DFT results

F on O's site next to interstitial H in HfO2 (space group Pca21) (charge -1, spin 1/2, on the O site with 3 Hf at a mean 2.10 Å, about C1 symmetry, nucleus: Hf with 1 H at 1.98 Å, 6 O at 2.07 to 2.58 Å and 1 F at 2.54 Å, with the most spin) was studied in HSE06 hybrid DFT (remark: hardly checked against measurements for such a metal; this charge is never the stable one; the electron may be partly the host's own; the orbital term is left out, and may be large; the isotropic part lacks core polarization), where its ¹⁷⁷Hf isotropic hyperfine parameter a_iso equals 39.9 MHz and its axial part (A∥ − A_iso)/2 of the ¹⁷⁷Hf hyperfine tensor equals 6.10 MHz.